First-principles data

monazite-type strontium chromate(001), slab thickness = 6.9 Å by GGA-PBEsol (remark: doubtful) → electron affinity 4.8 eV
zinc-blende gallium phosphide, Ge substituting for P, 6.25% Ge-doped by GGA-PBEsol → lattice constant a 5.453 Å, mean distance from the doped site to its 4 nearest neighbours 2.397 Å, change in volume per atom 0.772 %
orthorhombic Bi2MgTiZr2 (Immm, No. 71) by GGA-PBE → energy of formation -0.2 eV per atom
trigonal zirconium ditelluride (P-3m1, No. 164), 2D sheet, 3 layers thick by PBE+D3(BJ) → cleavage energy 0.6 J/m²
monoclinic AlAs3Ga4P2 (Cm, No. 8) by DFT-LDA → mean electron mass 0.08 electron masses
trigonal SSeV (P3m1, No. 156) by PBE+D3(BJ) → energy of formation -0.8 eV per atom
trigonal Ba3NbO9Ti2 (P-3m1, No. 164) by GGA-PBE → volume 13 Å³ per atom
C40 tantalum disilicide(0001), slab thickness = 8.8 Å by DFT-LDA (remark: doubtful: it includes the strain energy of another functional's geometry) → surface energy 2.8 J/m²